First-principles data

N dopant at the O site of amorphous In-Zn-O with cation ratio In:Zn = 1:5, at the oxygen site bound to zinc at 1.98 and 2.01 Å and to indium at 2.16 and 2.23 Å prior to defect formation by HSE06 (relaxed in HSE06) (remark: a learned potential made the glass; not checked against measurements, and a related check on crystals missed; one site in one model) → O-vacancy filling reaction energy vs. ½N2 (q_empty = 0, q_filled = -1, EF at CBM, favorable below zero) 0.35 eV, O-vacancy filling reaction energy vs. ½N2 (q_empty = +2, q_filled = -1, EF at CBM, favorable below zero) 0.22 eV
NbP in I4_1md, tetragonal by RPBE on rescaled r2SCAN geometries (remark: not checked against measurements) → ballistic conductance per cross-sectional area of the bulk crystal for [001] transport at 300 K 0.0263 ×10¹⁵ S/m²
fourth transition state in the aqueous cleavage of the Si-O bond of SiF3-OGe(OH)3 (a cluster model of SiGe's oxide) by water, 3 further explicit waters, in pure water, associative path; at this point: Si-O breaks by B3LYP-D4/C-PCM → silicon–oxygen separation along the bond to the leaving group 2.190 Å, abs(ν_imag) 116 cm-1
a Si dangling bond (backed by three C) near the interface of SiO2 on the polar faces of 4H-SiC, 0.8 Å into the 4H-SiC from interface 1, the Si face, (0001), of 4H-SiC against SiO2, total charge 0, reaction: Si• + HCl → Si-Cl + H by HISS (remark: one path at one site in one model; the released atom ends up bonded, not free; an end point may not be fully relaxed; not checked against measurements) → ETS − E(DB⁰) − E(HCl, gas) 2.26 eV, final-state energy, EFS, with the bare neutral dangling bond and HCl in the gas phase as the energy zero -0.49 eV, reaction energy from isolated reactants to isolated products 1.56 eV
Y5Ru2 in C2/c, monoclinic, r²SCAN geometry, b < c < a setting by r2SCAN + Boltzmann transport with a constant mean free path (remark: this method missed its lab check; the bands' parts of the mean Hall coefficient nearly cancel, so unequal scattering could change even its sign) → Hall carrier density at 295 K from the absolute value of the average Hall coefficient 0.904 ×10²² cm⁻³, Hall mobility at 295 K normalized to a 1 nm mean free path 2.12 cm2/V·s
solution-phase reaction H2O + Ge(OH)3(OGeH3) → GeH3(OH) + Ge(OH)4 (solvent: water), 1 M undissociated species in pure water, implicit solvent only by PBE0-D3(BJ)/SMD//B3LYP-D4 (remark: checked against only a few measurements) → ΔG at 25 °C -2.0 kJ/mol
vacuum-separated HfO2 (101) slab containing 5 cation layers and constructed from the monoclinic structure (space group P21/c), adsorbate-free by r2SCAN on r2SCAN+rVV10 geometries (remark: not checked against measurements) → surface formation energy (mean of both faces) 1.84 J/m^2, ΔE_tot w.r.t. the bulk P21/c phase 937.3 meV per cation, magnitude of the vacuum-level step across the film 0.73 eV
amorphous SiO2 with 4.1 OH per nm², etch step (*O)3SiF + H2S(g) → (*O)2SiF(SH) + *OH (H2S breaking the Si-O back bond), at the Si that starts bonded to F at 1.58, O at 1.60, O at 1.61 and O at 1.63 Å, whose 1.63 Å bond breaks, 1.45 nm² cell by HSE06-D3(BJ)//r2SCAN+rVV10 (remark: r2SCAN+rVV10 missed its lab check on barriers; one patch of a glass that a learned potential made; one site of one small amorphous model; the reference surface relaxed to a lower form; the surface is metastable, as it has a lower form) → intrinsic activation barrier (referenced to the adsorbed reactants) 1.97 eV, transition-state energy relative to the separated reactants 1.50 eV, Ea,rev 1.95 eV, overall barrier height (largest energy of any state relative to any preceding state) 1.97 eV
lone rhodium adatom at a B step on Rh(111) whose edge has bismuth in every second site by DFT-PBEsol (remark: the same calculation in r2SCAN+rVV10 missed its lab check on metal adatoms; the added element's arrangement is assumed; one such structure, met by chance) → adsorption energy from the free atom, once it has entered or rearranged the surface -6.765 eV
SiF2(CH3)2* on W(110) by detailed balance with unit sticking on rev-vdW-DF2 (remark: this method missed its lab check on binding energies) → log10 of the desorption rate constant in s⁻¹ at 200 °C 11.9, log10 of the desorption rate constant in s⁻¹ at 300 °C 12.6, log10 of the desorption rate constant in s⁻¹ at 400 °C 13.0
the gas-phase dissociation RhMe(CO) → Rh(CO) + CH3 by B2GP-PLYP-D3(BJ)//ωB97X-D3(BJ) (remark: not checked against measurements) → bond dissociation energy at 0 K 2.35 eV
a-SiOₓ (x = 1.75, Si40O70 model), reaction Si-O + HF → Si-F + H-O of one molecule with one Si-O bond, at one 1.63 Å bond picked as typical, with the attacked Si bonded to 3 O and 1 Si, and the leaving O to 2 Si at an angle of 147° to the bond, in the product by r2SCAN+rVV10 (remark: the glass is a bond-switching model; the attacked bond doesn't fully break) → internuclear distance r between the attacked silicon and the leaving oxygen 1.81 Å, distance between the attacked Si and the F of the molecule 1.71 Å, separation between the incoming molecule's F and the transferred H 3.33 Å, internuclear distance r from the migrating H to the leaving-group O 1.00 Å
gas-phase silylation TS for GeCl4 + SiHCl3 → GeCl3SiCl3 + HCl, singlet-state reaction by ωB97X-D3(BJ) → imaginary-mode wavenumber (magnitude) 1186 cm-1, d(Cl–Si) of the additional bond between the reactants 3.40 Å, MBO of the extra Cl–Si bond between the two reactants 0.13, d(Ge–H) of the additional bond between the reactants 1.78 Å, MBO of the extra Ge–H bond between the two reactants 0.23, Hirshfeld fragment charge (first reactant) -0.14 e
4H-SiC, N_i, M_tot = 1 μ_B at q = 0, M_tot = 0 μ_B at q = -1, metastable state at q = -1 by HISS (remark: this method missed its lab check) → (0/-1) charge transition level above the VBM 2.81 eV, (0/-1) charge transition level below the CBM 0.87 eV
isolated neutral He–Re diatomic system, most stable electronic state found by scalar-relativistic r2SCAN → E_HOMO at R = 0.8 Å -5.69 eV, E_HOMO at R = 0.9 Å -5.51 eV, E_HOMO at R = 1 Å -4.01 eV, E_HOMO at R = 1.1 Å -3.86 eV, E_HOMO at R = 1.2 Å -4.63 eV, E_HOMO at R = 1.3 Å -4.55 eV
amorphous gallium-zinc oxide (5:1 Ga:Zn), Ga atom (bonded to 5 O; 3.93 Å from the defect) at an O vacancy (charge +2; the missing O was bonded to 3 Ga and 1 Zn; nearest metals Ga at 1.9 Å, Zn at 2.4 Å, Ga at 2.4 Å, Ga at 2.5 Å and Ga at 3.2 Å) by LAK on r2SCAN geometries (remark: such values missed their lab check; a learned potential made the glass) → gallium-71 quadrupolar coupling C_Q -27.3 MHz
Ba3Zr2O7 in the Ruddlesden-Popper structure, (001)-oriented film under 0% biaxial strain, space group I4/mmm by r2SCAN+rVV10 (remark: not checked against measurements; functionals give different space groups) → O contribution to the valence band maximum 0.99, zirconium character of the conduction-band-edge states 0.89, barium character of the conduction-band-edge states 0.07
(Ga, Mo) co-doped anatase TiO2 (2 Ga_Ti + 1 Mo_Ti in 8 f.u.), Cm symmetry, lowest in energy of the configurations tested, zero-stress cell, axes as in ideal anatase (a ≤ b), single domain at constant strain and 0 K by r2SCAN+rVV10 with PBEsol's Born charges and ε∞ (remark: this method missed its lab check) → b-axis large-signal dielectric constant κ for a ±1 MV/cm field swing 41.9, polarization change ΔP along b under a field of 1 MV/cm applied in the stiffer sense 3.57 μC cm⁻², stored energy density at 1 MV/cm along the b axis for the stiffer field polarity 1.75 J/cm³, induced polarisation along the b axis at 1 MV/cm (softer polarity) 3.67 μC cm⁻², energy storage density at 1 MV/cm along b, in the softer direction 1.82 J/cm³
gaseous AlMeI2, name: diiodo(methyl)aluminium by binary-encounter-Bethe (BEB) theory on Hartree-Fock orbitals with an ωB97M-V threshold (remark: not checked against measurements) → σ_ion (total, electron impact, 10 eV) 0.113 Å², σ_ion (total, electron impact, 12 eV) 1.41 Å², σ_ion (total, electron impact, 15 eV) 4.28 Å², σ_ion (total, electron impact, 20 eV) 8.54 Å², σ_ion (total, electron impact, 30 eV) 13.3 Å², σ_ion (total, electron impact, 50 eV) 16.0 Å²
atomic I adsorbed on Ru/Si-terminated CsCl-type RuSi(110) by rev-vdW-DF2 → ZPE change on adsorption 0.01 eV, net adsorbate charge (Bader partitioning of the electron density) -0.23 e, work function change upon adsorption at one adsorbate per 0.97 nm² -0.03 eV, highest adsorbate normal-mode frequency (harmonic approximation) 115 cm-1
amorphous indium-zinc oxide (2:1 In:Zn), In atom (bonded to 5 O; 2.66 Å from the defect) at an O vacancy holding two H (charge 0; as two H on metals; the missing O was bonded to 4 In; nearest metals In at 2.1 Å, In at 2.2 Å, In at 2.7 Å, In at 3.0 Å and In at 3.5 Å) by DFT-r2SCAN (remark: not checked against measurements; a learned potential made the glass; the structure isn't a minimum in HSE06; with the core hole its sign may differ) → In 1s BE shift (initial state only) vs. mean In BE of the defect-free film 0.34 eV, In 1s binding energy shift without final-state effects, relative to the same atom in the absence of the defect 0.39 eV
HfO2/GaN(0001) interface, Hf atom (bonded to 7 O at 1.98 to 2.59 Å; 4.8 Å into the amorphous HfO2 from the interface at the Ga face (0001) of GaN) in a stack by DFT-HSE06 (remark: one small model of the interface) → ground-state IAO charge of Hf 1.54 e
Si in Fd-3m, recoiling Si atom, bonded to 4 Si, 144-atom cell at 0 K, kicked along [-1 -0.32 -0.49], 54° from pointing at a bonded neighbour, on a line that passes 0.6 Å from the Si atom 4.5 Å ahead, one trajectory after a recoil of 15.7 eV by r2SCAN molecular dynamics → PKA displacement at t = 3.26 fs 0.34 Å, PKA displacement at t = 5.49 fs 0.56 Å, PKA displacement at t = 7.8 fs 0.78 Å, PKA displacement at t = 11.46 fs 1.12 Å, PKA displacement at t = 16.64 fs 1.56 Å, PKA displacement at t = 25.01 fs 2.22 Å
substitutional OH on the N site in a freestanding h-BN monolayer by r2SCAN+rVV10 with spin–orbit coupling (remark: one charge is never the lowest in HSE06 (negative U); the conduction band edge is a weakly bound state; such values missed their lab check) → (+2/+1) charge transition level below the CBM 6.00 eV, (+1/0) charge transition level below the CBM 5.73 eV
hydroxylated monoclinic ZrO2(-111), with 4.5 bridging OH per nm², reaction O-[C3H9Si]* + Ru(EtCp)2 → O-Ru(EtCp)* + [C3H9Si]EtCp (Ru(EtCp)2 = bis(ethylcyclopentadienyl)ruthenium) at a full inhibitor layer of (dimethylamino)trimethylsilane (bound by SiMe3(NMe2) + H* → SiC3H9* + C2H7N; 3.0 per nm²), 1.33 nm² cell, gas at 10 Pa by transition-state theory on ωB97M-V//r2SCAN+rVV10 (remark: not checked against measurements; from a constrained structure, not a true saddle; with estimated vibrations) → log10 of the forward rate constant from the adsorbed state (s⁻¹) at 250 °C -52.5
CrB-type YGe, structure optimized with r2SCAN, axes chosen so that b > a > c by DFT-HSE06 → ρ₀λ product along a (constant mean free path approximation) 71.6 ×10⁻¹⁶ Ω m², ρ₀λ product along b (constant mean free path approximation) 34.7 ×10⁻¹⁶ Ω m², ρλ along the c axis at constant λ 8.34 ×10⁻¹⁶ Ω m², ρ0λ from the directionally averaged conductivity in the constant-mean-free-path approximation 18.4 ×10⁻¹⁶ Ω m²
gas-phase dissociative ionization e⁻ + NMe2Pr → (CH3)2NCH2CH2 + CH3⁺ + 2 e⁻, parent molecule: N,N-dimethylpropylamine by CCSD(T)//ωB97X-D3(BJ) → thermochemical threshold Eth(0 K) 13.57 eV
rutile SnO2 in P4_2/mnm, tetragonal, Mg_Sn, charge 0, spin 1, about C2v symmetry, nucleus: Mg with 6 O at 2.01 to 2.22 Å, part of the defect, 2.22 Å from the atom with the most spin by r2SCAN on HSE06 geometries → e²qQ/h for ²⁵Mg 6.77 MHz, site spin magnetisation (Voronoi-cell integration) -0.009 electrons
Mo in Im-3m, cubic, (112) coherent twin boundary by PBEsol on r2SCAN geometries (remark: not checked against measurements) → planar fault energy 586 mJ/m²
adsorbed NH3 layer on Sc/Si-terminated ScSi(010) (lattice constants c < a < b), cell cross-section 1.16 nm^2 by harmonic free energies on rev-vdW-DF2 (remark: not checked against measurements; rough, and ignores reactions) → equilibrium θ under NH3 (10 Pa, 200 °C) 0.0 per nm², equilibrium θ under NH3 (10 Pa, 300 °C) 0.0 per nm², equilibrium θ under NH3 (10 Pa, 400 °C) 0.0 per nm²
one Cu adatom on pseudomorphic 2 ML Cu/Ir(111) by r2SCAN+rVV10 (remark: the added element's arrangement is assumed) → shortest adatom–Cu bond length at the global-minimum site 2.35 Å, adatom height at the lowest-energy site, relative to the outermost atom of the clean surface 1.71 Å, Bader partial charge at the energetically preferred site -0.05 e, absolute Hirshfeld spin moment of the adatom at its most stable site 0.00 Bohr magnetons, energy cost of moving from the fcc to the hcp hollow 0.019 eV
CH3C(a) → CH2C(a) + H(a) on the Ru(0001) facet by harmonic transition-state theory on RPBE//rev-vdW-DF2 → 200 °C forward rate constant, log10(k/s⁻¹) 6.5, 300 °C forward rate constant, log10(k/s⁻¹) 7.5, 400 °C forward rate constant, log10(k/s⁻¹) 8.2, log₁₀(k_−1/s⁻¹), reverse step, per site with θ = 1 for each reacting adsorbate, T = 300 °C 8.2